DFT results

- an isolated pair of neutral Mg and Sb atoms, lowest electronic state found, spin-unrestricted: scalar-relativistic r2SCAN ⟨S²⟩ at 0.6 Å 0.76, ⟨S²⟩ at 0.7 Å 0.76, ⟨S²⟩ at 0.8 Å 0.76, ⟨S²⟩ at 0.9 Å 0.76, ⟨S²⟩ at 1 Å 0.76, ⟨S²⟩ at 1.1 Å 0.76